Simulation summary

[DFT-HSE06] monoclinic Li₂CaBr₄ (110) surface (space group C2/m), 4.0-Å-thick slab: mean distance to the nearest neighbour = 2.540 Å, distance between the film's outermost nuclei = 2.684 Å, shortest distance between two atoms = 2.482 Å
[DFT-r2SCAN] orthorhombic SrZnGa₂ (001) surface (space group Cmcm), 10.1-Å-thick slab: mean distance to the nearest neighbour = 2.751 Å, distance between the film's outermost nuclei = 9.182 Å, shortest distance between two atoms = 2.550 Å
[DFT-r2SCAN] IrCo2NiGa4 (space group R-3m), (11-20) surface, 10.3 Å film: mean distance to the nearest neighbour = 2.475 Å, distance between the film's outermost nuclei = 8.554 Å, shortest distance between two atoms = 2.428 Å
[DFT-PBEsol] PdAu4In, (100) film, about 9 Å thick (on the ordered crystal's own axes), with Ag for the outermost Au: mean distance to the nearest neighbour = 2.793 Å, height between the outermost atoms = 7.018 Å, distance from a replaced site to the nearest atom of the rest of the film = 2.807 Å
[DFT-HSE06] tetragonal HfGeO₄ (hafnium germanate) (space group P4/nbm), (100) face, 12.7-Å-thick slab: mean distance to the nearest neighbour = 1.838 Å, distance between the film's outermost nuclei = 12.09 Å, shortest distance between two atoms = 1.769 Å
[DFT-HSE06] trigonal GaSiO₃ (112̄0) surface (space group P3̄1m), 4.7-Å-thick slab: mean distance to the nearest neighbour = 1.721 Å, distance between the film's outermost nuclei = 4.247 Å, shortest distance between two atoms = 1.636 Å
[DFT-r2SCAN] tetragonal SrCuRhSb₂ (100) surface (space group P4/nmm), 9.1-Å-thick slab: mean distance to the nearest neighbour = 2.713 Å, distance between the film's outermost nuclei = 7.373 Å, shortest distance between two atoms = 2.549 Å
[DFT-r2SCAN] tetragonal Ir₅Rh₄ (001) surface (space group I4/mmm), 3.8-Å-thick slab: mean distance to the nearest neighbour = 2.563 Å, distance between the film's outermost nuclei = 2.160 Å, shortest distance between two atoms = 2.541 Å
[DFT-HSE06] orthorhombic KTl₂Br₃ (010) surface (space group Immm), 6.5-Å-thick slab: mean distance to the nearest neighbour = 3.152 Å, distance between the film's outermost nuclei = 3.404 Å, shortest distance between two atoms = 3.124 Å
[DFT-r2SCAN] tetragonal ZrAg₄ (110) surface (space group I4/m), 4.6-Å-thick slab: mean distance to the nearest neighbour = 2.890 Å, distance between the film's outermost nuclei = 3.618 Å, shortest distance between two atoms = 2.889 Å
[DFT-HSE06] YLuS3 (space group Cmcm), (110) surface, 7.1 Å film: mean distance to the nearest neighbour = 2.554 Å, distance between the film's outermost nuclei = 6.224 Å, shortest distance between two atoms = 2.533 Å
[DFT-PBEsol] tetragonal Ni₄Au₃ (100) surface (space group I4/mmm), 4.1-Å-thick slab: mean distance to the nearest neighbour = 2.437 Å, distance between the film's outermost nuclei = 3.656 Å, shortest distance between two atoms = 2.236 Å
[DFT-HSE06] trigonal KFeMo₂O₈ (101̄0) surface (space group P3̄m1), 14.8-Å-thick slab: mean distance to the nearest neighbour = 1.816 Å, distance between the film's outermost nuclei = 13.29 Å, shortest distance between two atoms = 1.606 Å
[DFT-PBEsol] rock-salt plutonium telluride (110) surface, 10.9-Å-thick slab: mean distance to the nearest neighbour = 3.055 Å, distance between the film's outermost nuclei = 8.990 Å, shortest distance between two atoms = 3.007 Å
[DFT-HSE06] hexagonal SrO (strontia) (space group P6₃/mmc), (101̄1) face, 9.0-Å-thick slab: mean distance to the nearest neighbour = 2.362 Å, distance between the film's outermost nuclei = 7.608 Å, shortest distance between two atoms = 2.278 Å
[DFT-r2SCAN] tetragonal NbW₈ (100) surface (space group I4/mmm), 19.0-Å-thick slab: mean distance to the nearest neighbour = 2.694 Å, distance between the film's outermost nuclei = 17.46 Å, shortest distance between two atoms = 2.533 Å